Computed values

According to a learned potential, on a structure that it relaxed and DFT didn't, tetragonal CoIn₃ in P4₂/mnm, #136 (partner: TiO2(110)) has a work of adhesion to rutile TiO2(110) by a learned potential, on a structure that it relaxed and DFT didn't of 0.56 J/m² and a wetting ratio with rutile TiO2(110) by a learned potential, on a structure that it relaxed and DFT didn't of 0.25.